First-principles data

Q: What does hybrid DFT (HSE06) give for a Fe<sub>Ti</sub> center in rutile TiO<sub>2</sub> (charge +2, spin 2, about Cs symmetry, nucleus: Fe with 6 O at 1.76 to 1.91 Å, part of the defect and with the most spin) (remark: transition-metal guests' couplings missed their lab check; the orbital term is left out, and may be large)?
A: The ⁵⁷Fe principal HFCC (least of the three by magnitude) is -10.5 MHz, the principal value of A(⁵⁷Fe) with the middle absolute value is -12.1 MHz, the largest-magnitude principal value of the ⁵⁷Fe hyperfine tensor is -13.9 MHz and the ⁵⁷Fe Fermi contact hyperfine term due to core spin polarization is -21.4 MHz.

Q: What does hybrid DFT (HSE06) give for Fe on Ga's site next to a vacancy of N in wurtzite GaN [P63mc] (charge +2, spin 2, about Cs symmetry, nucleus: Fe with 3 N at 1.93 Å, part of the defect and with the most spin) (remark: transition-metal guests' couplings missed their lab check; the orbital term is left out, and may be large)?
A: The ⁵⁷Fe principal HFCC (least of the three by magnitude) is -12.8 MHz, the principal value of A(⁵⁷Fe) with the middle absolute value is -13.0 MHz, the largest-magnitude principal value of the ⁵⁷Fe hyperfine tensor is -23.4 MHz and the ⁵⁷Fe Fermi contact hyperfine term due to core spin polarization is -31.4 MHz.

Task: estimate the hybrid DFT (HSE06) result for a Fe<sub>Si</sub> center in orthorhombic Si<sub>2</sub>N<sub>2</sub>O [Cmc2<sub>1</sub>] (charge 0, spin 2, about C1 symmetry, nucleus: Fe with 1 O at 1.77 Å and 3 N at 1.81 to 1.88 Å, part of the defect and with the most spin) (remark: transition-metal guests' couplings missed their lab check; the orbital term is left out, and may be large).
Answer: ⁵⁷Fe principal HFCC (least of the three by magnitude) -10.4 MHz, principal value of A(⁵⁷Fe) with the middle absolute value -16.0 MHz, largest-magnitude principal value of the ⁵⁷Fe hyperfine tensor -18.1 MHz and ⁵⁷Fe Fermi contact hyperfine term due to core spin polarization -29.2 MHz

Q: What does hybrid DFT (HSE06) give for interstitial Fe in beta-Si3N4 [P63/m] (charge 0, spin 1, about S6 symmetry, nucleus: Fe with 6 N at 2.47 to 2.48 Å and 6 Si at 2.77 Å, part of the defect and with the most spin) (remark: transition-metal guests' couplings missed their lab check; the orbital term is left out, and may be large)?
A: The ⁵⁷Fe principal HFCC (least of the three by magnitude) is -82.7 MHz, the principal value of A(⁵⁷Fe) with the middle absolute value is -82.7 MHz, the largest-magnitude principal value of the ⁵⁷Fe hyperfine tensor is -86.3 MHz and the ⁵⁷Fe Fermi contact hyperfine term due to core spin polarization is -39.0 MHz.